{"compound": "wurtzite aluminum nitride", "system": "pair made of H at an interstitial site and a Ti dopant on an Al site, charge -2, spin 1, about Cs symmetry, nucleus: Al with 4 N at 1.82 to 1.91 Å, 3.07 Å from the atom with the most spin, mean of 2 alike", "method": "PBEsol on HSE06 geometries", "²⁷Al nuclear quadrupole coupling constant (NQCC) [MHz]": -4.04, "atomic spin population (Voronoi partitioning) [electrons]": 0.015}
{"compound": "alpha-Al2O3", "space_group": "R-3c", "system": "Pd on Al's site, charge -1, spin 1, about C3 symmetry, nucleus: Al with 6 O at 1.89 to 1.95 Å, 2.68 Å from the atom with the most spin", "method": "PBEsol on HSE06 geometries", "²⁷Al nuclear quadrupole coupling constant (NQCC) [MHz]": 2.00, "atomic spin population (Voronoi partitioning) [electrons]": -0.003}